Calculated properties

bare Cu(111) vs. methylated amorphous SiO2 standing in for SiOCH, σ(Si-CH3) = 2.8 nm⁻², σ(OH) = 1.4 nm⁻², initial uptake of bis(1-dimethylamino-2-propoxo)copper with no inhibitor, gas-phase precursor at a pressure of 10 Pa
functional: transition-state theory on r²SCAN+rVV10 (no better than guessing on published processes)
remark: this method missed its lab check on sticking probabilities; first steps on ideal surfaces, not a film's selectivity; one patch of a glass that a learned potential made; the slab may have a lower form; this approach missed its lab check on selectivity; uptake on Cu(111) may be too high
log10 of the uptake rate on Cu(111) over that on SiOCH (150 °C): 0.9
log10 of the uptake rate on Cu(111) over that on SiOCH (250 °C): 0.7
log10 of the uptake rate on Cu(111) over that on SiOCH (350 °C): 0.6